Simulation summary

Formula & System & Theory & Remark & Specific resistance for spin-up electrons [fΩ m²] & Spin-down specific resistance [fΩ m²] \\
\hline
Mn-for-Si substitution at the (011) twin boundary of MnP-structure NiSi & GB solute coverage = 3.01 atoms nm⁻² & PBEsol + Landauer transport & the same calculation in r2SCAN missed its lab check on pure metals' clean boundaries; the solute hardly binds there; the solute's site lies off the boundary plane; the solute changed the boundary's structure; what a magnetic solute adds depends strongly on the functional; may not be converged & 4.90 & 4.12 \\
Σ9(221)[1$\bar{1}$0] STGB in CsCl-type RuAl with Mn substituted for Al & GB solute coverage = 1.25 atoms nm⁻² & PBEsol + Landauer transport & the same calculation in r2SCAN missed its lab check on pure metals' clean boundaries; the solute hardly binds there; the solute's site lies off the boundary plane; what a magnetic solute adds depends strongly on the functional; may not be converged & 1.90 & 1.78 \\